- orthorhombic Au2Cd3In (111) surface (space group Pmc21): r²SCAN E_surf 0.65 J m-2
- tetragonal TiCuSiAs (102) surface (space group P4/nmm): r²SCAN E_surf 1.31 J m-2
- delta-Ce11O20 (112) surface: r²SCAN E_surf 0.81 J m-2
- orthorhombic LaAuO3 (101) surface (space group Pbcm): r²SCAN E_surf 0.97 J m-2
- rhombohedral CsTe2O6 (10-11) surface (space group R-3m): r²SCAN E_surf 0.60 J m-2
- V6Mo (space group R-3), (21-31) surface: r²SCAN E_surf 2.72 J m-2
- Mg2Al3B10 (space group P6/mmm), (10-15) surface: r²SCAN E_surf 2.08 J m-2
- monoclinic ScZr5N4 (100) surface (space group C2/m): r²SCAN E_surf 1.53 J m-2
- Zn3GaAlO6 (space group R3m), (10-11) surface: r²SCAN (remark: may be polar) E_surf 1.22 J m-2
- tetragonal AgHg2GaS4 (001) surface (space group I-42m): r²SCAN+rVV10 E_surf 0.31 J m-2
- hexagonal scandium monotelluride (20-21) surface (space group P63/mmc): r²SCAN E_surf 0.63 J m-2
- Ba3V2O8 (space group R-3m), (10-11) surface: r²SCAN+rVV10 E_surf 0.82 J m-2
- orthorhombic ZrIr (101) surface (space group Cmcm): r²SCAN E_surf 1.87 J m-2
- orthorhombic ScSbTe3 (103) surface (space group Pnma): r²SCAN+rVV10 E_surf 0.29 J m-2
- tetragonal Sc4TiN5 (112) surface (space group I4/mmm): r²SCAN E_surf 1.65 J m-2
- cubic ordered In0.125Ga0.875As (110) surface (space group F-43m): r²SCAN E_surf 0.68 J m-2
- monoclinic Cu2MgGeTeSe3 (010) surface (space group Cm): r²SCAN E_surf 0.47 J m-2
- tetragonal bismuth oxytelluride (001) surface (space group I4/mmm): r²SCAN (remark: may be polar) E_surf 0.99 J m-2
- MoBe3 (space group R-3m), (10-11) surface: r²SCAN E_surf 3.13 J m-2
- Zr2Zn (space group I4/mmm), (105) surface: r²SCAN E_surf 1.76 J m-2
- orthorhombic Hf2CuSi4 (111) surface (space group Cmcm): r²SCAN E_surf 1.90 J m-2
- orthorhombic Er3Pt (021) surface (space group Pnma): r²SCAN E_surf 1.18 J m-2
- ZrSnO4 (space group P2/c), (11-1) surface: r²SCAN+rVV10 E_surf 1.54 J m-2
- tetragonal K3SiF7 (110) surface (space group P4/mbm): r²SCAN+rVV10 E_surf 0.41 J m-2
- monazite-type lanthanum orthoarsenate (021) surface (space group P21/c): r²SCAN E_surf 0.72 J m-2
- orthorhombic Ba2PdSn6 (102) surface (space group Amm2): r²SCAN E_surf 0.51 J m-2
- orthorhombic CaNiIn4 (100) surface (space group Cmcm), without spin polarization: r²SCAN+rVV10 E_surf 1.04 J m-2
- orthorhombic In2Ga3As3S3 (121) surface (space group Pmm2): r²SCAN E_surf 0.65 J m-2
- orthorhombic Nb6Si5 (001) surface (space group Ibam): r²SCAN E_surf 2.04 J m-2
- hexagonal BaZnBe2O4 (10-11) surface (space group P-62c): r²SCAN E_surf 0.99 J m-2
- tetragonal CoCu3Al4 (001) surface (space group P4/mmm): r²SCAN E_surf 1.44 J m-2
- hexagonal UCoSn (11-21) surface (space group P-62m): r²SCAN E_surf 1.16 J m-2